Calculated properties

SiC3 [Imm2]; GFN1-xTB (tight binding); Hill shear modulus 207.6 GPa; E_Hill 506.3 GPa; enthalpy of mixing ΔH_mix with respect to pure P63/mmc silicon and P63/mmc carbon 503.9 meV atom⁻¹; isotropic Poisson ratio (VRH) 0.219; Vickers hardness predicted by an empirical model 31.35 GPa; vL (polycrystal) 13.46 km s⁻¹
NiSi, (001)-cut slab, with a thickness of about 11 Å; LDA; average DOS within approximately ±0.2 eV of the Fermi level 0.375 states/eV per atom
YInN2 [Imm2], Cd substituting for Y (site 3 of 4), 1 in 8; r2SCAN+D3(BJ)-ATM (remark: doubtful); net magnetic moment of the simulation cell (spin only) 1 Bohr magnetons
In3AlO6 [R3], neutral aluminum monovacancy (V_Al), 40-site supercell, all Δμ = 0 relative to the elemental phases; PET-OMat-S (machine-learned potential); defect formation energy 11.95 eV